Computed values

Crystal  Symmetry  Case  Theory  Remark  Result
1,3-cyclohexadiene on Ru(10$\bar{1}$1)  -  0.93 nm² cell, chd: 1,3-cyclohexadiene  rev-vdW-DF2  at best metastable in rev-vdW-DF2  work function (1.1 per nm²) 4.09 eV; mean Bader charge per adsorbate (1.1 per nm²) -0.47 e
RuAl  Pm-3m  free-standing 0.57 nm diameter [110] nanowire, 8 atoms per repeat, as Al4Ru4  PBEsol on rescaled r²SCAN geometries  this method missed its lab check on elements' work functions  work function 4.29 eV
Mo  Im$\bar{3}$m  unsupported (100) film with a thickness of 0.95 nm, made, 6 ML thick  r²SCAN  this method missed its lab check on elements' work functions  work function 3.73 eV
layer of Cl adatoms on the (100) surface of HfN with mixed Hf-N termination  -  surface cell area 1.03 nm²  rev-vdW-DF2  the surface itself rearranges; at best metastable in rev-vdW-DF2; a forced packing, past saturation; the program warned about an electronic state  work function (12.7 per nm²) 5.65 eV; mean Bader charge per adsorbate (12.7 per nm²) -0.54 e
Al$_3$Sc  Pm$\bar{3}$m  freestanding 0.61-nm-diameter nanowire oriented along the [111] direction, 12-atom Al$_9$Sc$_3$ repeat unit  r²SCAN  this method missed its lab check on elements' work functions; magnetic here, unlike the bulk, perhaps spuriously  work function 3.72 eV
Ir  Fm$\bar{3}$m  unsupported (111) film with a thickness of 3.11 nm, made, 14 ML thick  r²SCAN  this method missed its lab check on elements' work functions  work function 5.54 eV
CH$_3$ adlayer on the Pt(111) surface  -  surface cell area 1.29 nm²  rev-vdW-DF2  -  work function (6.2 per nm²) 4.86 eV; mean Bader charge per adsorbate (6.2 per nm²) -0.04 e; work function (7.8 per nm²) 4.75 eV; mean Bader charge per adsorbate (7.8 per nm²) -0.05 e; work function (9.3 per nm²) 4.72 eV; mean Bader charge per adsorbate (9.3 per nm²) -0.06 e
coherently strained Ti on Mg(0001)  -  2 ML  r²SCAN+rVV10  -  work function 3.97 eV; shortest distance from the first layer to substrate Mg 3.09 Å; magnitude of the top layer's Hirshfeld spin moment per atom 1.52 μB; top layer's d-band centre relative to the Fermi level 1.14 eV
SiCl adlayer on Si-terminated TiSi$_2$ (C54) (111)  -  surface cell area 1.36 nm²  rev-vdW-DF2  the surface itself rearranges  work function (2.9 per nm²) 5.34 eV; mean Bader charge per adsorbate (2.9 per nm²) -0.25 e; work function (4.4 per nm²) 5.41 eV; mean Bader charge per adsorbate (4.4 per nm²) -0.25 e; work function (8.8 per nm²) 5.62 eV; mean Bader charge per adsorbate (8.8 per nm²) -0.16 e
initially bare Al(110), after adsorbing 17.8 S per nm²  -  0.90 nm² cell  rev-vdW-DF2//r²SCAN+rVV10  a rebuilt layer, which a real surface needn't reach; r2SCAN+rVV10 missed its lab check on level shifts  work function 4.75 eV; change in work function from the unmodified surface 0.49 eV
bare cobalt(0001)  -  full inhibitor layer of butanethiol (bound by BuSH → C4H9S* + ½ H2), 1.47 nm² supercell, coverage of 6.1 molecules/nm²  r²SCAN+rVV10  -  work function 3.05 eV
single Li atom on freestanding 1H-NbS$_2$ monolayer with one S vacancy in the top S layer  -  binding site reached from above, in-plane periodic sheet, 47 atoms per cell excluding the adatom  rev-vdW-DF2  -  work function (on the atom's side) 5.35 eV
Cl-adsorbed Cu(100) (θ = 15.8 Cl/nm², initially adsorbate-free surface)  -  1.01 nm² surface cell  r²SCAN+rVV10  a rebuilt layer, which a real surface needn't reach; this method missed its lab check on level shifts  work function 5.69 eV; change in work function from the unmodified surface 1.10 eV
cyclopentadienyl adsorbates on the Al/Ir-terminated IrAl(110) surface  -  surface cell area 1.79 nm²  rev-vdW-DF2  a forced packing, past saturation  work function (4.5 per nm²) 4.20 eV; mean Bader charge per adsorbate (4.5 per nm²) -0.49 e
layer of adsorbed I atoms on Mo/Si-terminated tetragonal MoSi$_2$(110)  -  surface cell area 1.25 nm²  rev-vdW-DF2  -  work function (3.2 per nm²) 5.34 eV; mean Bader charge per adsorbate (3.2 per nm²) -0.33 e; work function (4.0 per nm²) 5.44 eV; mean Bader charge per adsorbate (4.0 per nm²) -0.31 e; work function (4.8 per nm²) 5.50 eV; mean Bader charge per adsorbate (4.8 per nm²) -0.30 e
CH/CoSi$_2$(110), Co/Si-terminated surface  -  surface cell area 1.21 nm²  rev-vdW-DF2  the surface itself rearranges  work function (9.9 per nm²) 3.88 eV; mean Bader charge per adsorbate (9.9 per nm²) -1.67 e; work function (12.4 per nm²) 4.03 eV; mean Bader charge per adsorbate (12.4 per nm²) -1.61 e